crystal	case	method	result
Hf$_{2}$N$_{2}$IBr	two-dimensional structure	SevenNet-0 (machine-learned potential)	in-plane ⟨Y$_{2D}$⟩ 102.7 N/m
HgGeS2	sheet	GGA-PBEsol	in-plane ⟨Y$_{2D}$⟩ 9.08 N/m
Ge$_{2}$Bi$_{2}$S$_{5}$	two-dimensional structure	PET-OMAD-S (machine-learned potential)	in-plane ⟨Y$_{2D}$⟩ 99.98 N/m
HfS$_{2}$	two-dimensional structure	GGA-PBEsol	in-plane ⟨Y$_{2D}$⟩ 81.50 N/m
TiSeTe	sheet	SevenNet-l3i5 (machine-learned potential)	in-plane ⟨Y$_{2D}$⟩ 34.29 N/m
Ge$_{2}$In$_{2}$S$_{5}$	two-dimensional structure	GGA-PBEsol	in-plane ⟨Y$_{2D}$⟩ 125.3 N/m
CoBr2	sheet	r²SCAN	in-plane ⟨Y$_{2D}$⟩ 37.12 N/m; maximum local spin moment 2.591 μB
AuGaSSe	two-dimensional structure	PET-MAD-S 1.6 (machine-learned potential)	in-plane ⟨Y$_{2D}$⟩ 9.88 N/m